A strontium atom occupying a gallium lattice site in Al₃GaP₄ [P-43m] (alloy with ordered site occupancies) was studied in r²SCAN, where its Bader charge of the Sr atom in charge state +1 equals 1.44 e, its Bader charge of the Sr atom in charge state 0 equals 1.41 e and its Bader charge of the Sr atom in charge state -1 equals 1.41 e.
Within r²SCAN, Sr on B's site in BN [F-43m] is found to have a Bader charge of the Sr atom in charge state -1 of 1.30 e.